Formula, System, Method, Remark, Result
H/Si(111) at 1 ML coverage (one H atop each surface Si), "band of the antisymmetric Mo-O stretch of O bonded to Mo (one mode per cell) at the reacting site after the step Si-H* + MoO2Cl2 → Si-MoO2Cl* + HCl, 1.2 nm² cell", r²SCAN+rVV10, "not checked against measurements; this method's intensities are noisy on Si and Ge, and weak ones by twofold or more; the product may have lower forms", "integrated IR absorption intensity per cell, polarised along the surface normal 0.0 km/mol"
α-cristobalite SiO2(101) with 4.9 single silanols per nm², "band of the Si-O stretch of OH bonded to Si (mixed with the bend of OH bonded to Si; motion of the slab's own bonds; 5 modes per cell) at the reacting site before the step O-H* + Hf(OMe)4 → O-Hf(OMe)3* + MeOH, 1.6 nm² cell", rev-vdW-DF2, not checked against measurements, "integrated IR absorption intensity per cell, polarised along the surface normal 260 km/mol"
β-Si₃N₄(0001) functionalized with NH₂ at 6.0/nm² and NH at 6.0/nm², "band of the Si-N stretch of NH bonded to Hf and Si (mixed with the motion of the slab's own bonds; one mode per cell) at the reacting site after the step N-H* + Hf(NMe2)4 → N-Hf(NMe2)3* + HNMe2, 1.5 nm² cell", DFT-PBEsol, "not checked against measurements; the product may have lower forms; rough, from few k-points", "infrared intensity per cell, sum of the two in-plane polarizations 27 km/mol"